Computed values

* SnGeSTe (Pm), under uniaxial strain of +3% in the [010] direction: DFT-HSE06 calculated energy gap 0.88 eV
* cesium tribromide (CsBr₃) (R-3m): MS2 mean atomic volume 59.6 Å³ per atom
* CoCu₂ (P-3m1): DFT-HSE06 net spin moment 0.66 Bohr magnetons per atom
* pyrite-type SiN₂: SCAN+rVV10 electron effective mass m* 0.64 m₀
* TiPt₂S₃Se₃ (P3m1), (0001)-plane biaxial strain: +1.6%, cell clamped out of plane: r2SCAN+rVV10 calculated minimum vertical band gap 0.489 eV
* BiSb₃P₄Te₄ (P1): r2SCAN+D3(BJ) directionally averaged hole effective mass (harmonic mean) 0.442 m₀, Hill-averaged shear modulus G_H 9.66 GPa, Hill-averaged Young's modulus 24.35 GPa, Poisson's ratio from the Hill-averaged bulk and shear moduli 0.261
* Cr4BC (I422): DFT-HSE06 (remark: doubtful: it includes the strain energy of another functional's geometry) formation enthalpy 0.56 eV per atom
* CaAuSb (P6₃mc), (10-10) in-plane biaxial strain of +2.4%: r2SCAN-L (remark: doubtful: the average over energy may be far from the value at the Fermi level itself, and can even change the other way) density of states N(E) averaged over approximately E_F ± 0.2 eV 0.048 states/eV per atom
* CsRbCu₂F₆ (I422), at 4 GPa: DFT-PBEsol unit-cell parameter a 5.857 angstrom, unit-cell parameter c 7.935 angstrom, crystallographic density D_x 5.606 g/cm^3, average nearest-neighbour interatomic distance 2.107 angstrom
* hafnium disulphide (HfS₂), free-standing 2D crystal: DFT (LDA) lowest optical phonon frequency at Γ (imaginary shown as negative) 154.0 1/cm
* TiMoRuCo3 (R3m): PET-OMat-S (machine-learned potential) formation enthalpy -0.07 eV per atom
* rock-salt SnTe (Fm-3m), +1.5% uniaxial strain along [111], other dimensions held: DFT-PBEsol elastic strain energy 1.251 meV/atom, longitudinal stress in uniaxial tension (+) or compression (−) 1.006 GPa